r²SCAN+rVV10 predicts that VNBr2 (space group Imm2) has a volumetric mass density of 4.37 g/cm3, an energy above the convex hull of competing phases of 369 meV atom⁻¹ and a cohesive energy of the solid of 3.83 eV/atom. DFT-PBE predicts that tetragonal SrIr2Be2 (space group I4/mmm, tetragonal) has a volumetric mass density of 9.14 g/cm3, a cohesive energy of the solid of 5.16 eV/atom and a N(EF) of 0.34 per eV per atom. DFT-r2SCAN gives monoclinic NaCrH4 (space group P21/c, monoclinic) a volumetric mass density of 2.28 g/cm3, an energy above the convex hull of competing phases of 42 meV atom⁻¹ and a cohesive energy of the solid of 2.42 eV/atom. DFT-PBE gives hexagonal TbRhIn (space group P-62m, hexagonal) a volumetric mass density of 9.66 g/cm3 and a N(EF) of 0.67 per eV per atom.